At the r2SCAN level, K on In's site in zinc-blende InP [F-43m] (charge -2, K relaxed off the site) shows a minimum principal value of the onsite force-constant tensor Φii of the potassium atom of 2.9 eV/Å², an on-site IFC of K (intermediate axis) of 2.9 eV/Å² and an on-site IFC of K (stiffest axis) of 6.0 eV/Å².

According to r2SCAN, Ga-site K (K_Ga) in beta-Ga2O3 (octahedral Ga site, charge -2) has a minimum principal value of the onsite force-constant tensor Φii of the potassium atom of 7.7 eV/Å², an on-site IFC of K (intermediate axis) of 12.3 eV/Å² and an on-site IFC of K (stiffest axis) of 13.5 eV/Å².